Ge in Fd-3m, tungsten replacing germanium at the Shockley partial of 30° character, Burgers vector 1/6⟨112⟩, line along ⟨110⟩, glide plane (111), core structure: glide set, with its core atoms paired along the line, one defect per 16.1 Å of line; r²SCAN; W nearest-neighbour distance at the dislocation core (q = 0) 2.48 Å; Löwdin atomic charge of W at the dislocation core (defect charge state 0) 0.55 e; Hirshfeld moment on the W atom at the dislocation core (q = 0) 1.57 μ_B; core-centre distance of the minimum-energy site, charge 0 4.4 Å; excess Voronoi volume, in the undecorated dislocation core, of the lowest-energy site for defect charge 0 0.3 %